Calculated properties

Compound; Case; Theory; Remark; Peak retarding force on the recoiling oxygen atom [eV/Å]; Upward displacement of the O atom at maximum force [Å]; Exit angle relative to the surface normal as the oxygen breaks free [deg]; Parallel kinetic energy E∥ of O on clearing the surface [eV]; Slab KE as O clears the surface [eV]; Largest slab-atom displacement at the moment the ejected O comes clear [Å]
bare amorphous InGaZnO4; recoil ejection of O from the surface, surface-normal outward recoil, Er = 8.014 eV, O with 1 O-Zn / 2 O-Ga bonds to the surface, 0.90 Å below the topmost atom, lateral cell 1.16 nm², 0 K, one trajectory; r2SCAN molecular dynamics; a learned potential made the glass; 5.59; 1.16; 12; 0.02; 0.51; 0.38